At the DFT-r2SCAN level, an O atom (bonded to 2 In, 1 Ga and 1 Zn; 3.44 Å from the defect) at interstitial H (charge -1; as H on metal; nearest metals Zn at 1.8 Å, In at 1.9 Å, In at 2.8 Å, Ga at 2.8 Å and In at 3.1 Å) in low-density amorphous InGaZnO₄ (5.24 g/cm³) (remark: such values missed their lab check; a learned potential made the glass; usually not the lowest form at this charge; the sign means little, as η is near 1) shows a NQCC C_Q for ¹⁷O of -2.24 MHz and an asymmetry ηQ of the quadrupole coupling tensor of 0.91.